Simulation summary

At the HSE06 level, InAl4P3As2 (space group Imm2) (-3.6% biaxial strain in the (001) plane) shows a calculated energy gap of 1.8 eV.